Simulation summary

Rb2Se3 (space group Cmc21) by r2SCAN+rVV10 => net spin moment 0.00 μB per atom
elpasolite Cs₂KLuF₆ by r2SCAN+rVV10 => net spin moment 0.00 μB per atom
Ba2MgOsO6 (space group Fm-3m) by r2SCAN => imaginary part of the interband dielectric function averaged over 800–2500 nm 0.2, average C_abs/V of a small sphere in water (λ = 700–1350 nm) 0.4 μm² per μm³, average C_abs/V of a small sphere in water (λ = 400–700 nm) 5.2 μm² per μm³
BiHgF₃ (space group R3m) by r2SCAN with spin-orbit coupling => valence-band-edge valley splitting calculated with r²SCAN 0.000 meV
Cu₃PSe₄ (space group Pmn2₁) by r2SCAN => high-frequency relative permittivity 12.55, frequency of the lowest Γ-point optical mode 48 cm^-1, highest Γ-point phonon frequency including LO–TO splitting 379 cm^-1
ThSi2-type BaGe2 (space group I41/amd) by isotropic Eliashberg theory in PBEsol => superconducting transition temperature from isotropic Eliashberg theory 4.4 K
Pt₄SnSe₆ (space group P3m1) by HSE06 => net spin moment 0.00 μB per atom
Bi₂CdSnO₆ (space group R3) by r2SCAN with spin-orbit coupling => r2SCAN spin splitting at the valence band maximum 6 meV, CB-edge spin splitting Δ_c from r2SCAN 339 meV, r2SCAN Rashba coefficient α_R at the CBM 1.07 eV Å, fraction of the CBM spin texture along a single axis (r2SCAN) 68 %, r²SCAN-calculated overall uniaxial share of spin polarisation at the conduction band edge 68 %
Ra₃Ga₂Se₆ (space group C2/c) by an independent-particle absorption spectrum (r2SCAN+rVV10, shifted to HSE06's gap) => Δn at 589 nm 0.086, n at 589 nm 2.48, computed absorption onset relative to the band gap 0.25 eV
BaSb₂Te₅ (space group P4/mmm) by r2SCAN => formation enthalpy -0.37 eV atom⁻¹
CuAuCl₄ (space group C2/c) by r2SCAN+D4 => average volume per atom 22.3 Å³ per atom
GaSi₂P (space group R3m) by HSE06 => computed bandgap 1.48 eV
Y₅I₈ (space group C2/m) by r2SCAN+rVV10 => net spin moment 0.03 μB per atom
Hf₂BiP (space group P6₃/mmc) by r2SCAN => intrinsic resistivity at 300 K 33.0 μΩ-cm
PtGeTe (space group Pca2₁) by r2SCAN+D4 => average volume per atom 20.7 Å³ per atom
PbAs₂O₆ (space group P-31m), temperature: 300 by Boltzmann equation in PET-MAD, on a structure that the potential relaxed and DFT didn't => direction-averaged lattice thermal conductivity at room temperature from the phonon BTE with a machine-learning interatomic potential 7.80 W/mK, lattice thermal conductivity along the most conductive direction at room temperature from the Boltzmann transport equation with a machine-learned potential 10.17 W/mK, smallest principal value of the MLIP-based BTE lattice thermal conductivity tensor at room temperature 3.05 W/mK, ratio of κ_L along the most conductive direction to that along the least conductive at room temperature (Boltzmann transport, ML interatomic potential) 3.33, κ_L,avg (300 K, isotopically pure, BTE, MLIP) 7.82 W/mK, avg. phonon linewidth/frequency (300 K, BTE, ML potential) 1.2 %